Computed values

r²SCAN predicts that ZrAl3 [I4/mmm] (D023 structure, in tension along [001], other stresses relaxed) has a true tensile stress (at 1% tensile strain) of 2.05 GPa, a true tensile stress (at 2.5% tensile strain) of 4.89 GPa, a true tensile stress (at 5% tensile strain) of 9.23 GPa, a true tensile stress (at 7.5% tensile strain) of 13.1 GPa, a true tensile stress (at 10% tensile strain) of 16.5 GPa and a true tensile stress (at 12.5% tensile strain) of 19.0 GPa.

GGA-PBEsol gives Co [P63/mmc] (under a constant hydrostatic pressure of 4 GPa, in tension along [0001], other stresses relaxed, stress and strain counted from the hydrostatic state) (remark: past the first instability in PBEsol) a true tensile stress (at 12.5% tensile strain) of 36.1 GPa, a true tensile stress (at 15% tensile strain) of 39.6 GPa, a true tensile stress (at 17.5% tensile strain) of 41.9 GPa, a true tensile stress (at 20% tensile strain) of 43.5 GPa, a true tensile stress (at 22.5% tensile strain) of 44.2 GPa and a true tensile stress (at 25% tensile strain) of 44.5 GPa.